[PBE] GaP, two-dimensional structure: mean distance to the nearest neighbour = 2.262 Å, height between the outermost atoms = 0.000 Å, lattice constant a = 3.918 Å, mean distance from the P site to its 3 nearest neighbours = 2.262 Å
[rVV10] Sn2BiNbO6 (Pmm2), on the lattice of Pb2BiNbO6: mean distance to the nearest neighbour = 2.078 Å, mean distance from the Sn site to its 6 nearest neighbours = 2.584 Å
[PBEsol] 18H-SiC, +2% biaxial strain in the (11-20) plane, other dimensions held: mean distance to the nearest neighbour = 1.904 Å, shortest distance from Si to its first shell of neighbours = 1.903 Å, longest distance from Si to its first shell of neighbours = 1.930 Å
[LDA] orthorhombic MnFeCo3Pd3 (Pmmm), +3% shear strain between [100] and [001]: mean distance to the nearest neighbour = 2.491 Å, shortest distance from Pd to its first shell of neighbours = 2.487 Å, longest distance from Pd to its first shell of neighbours = 2.681 Å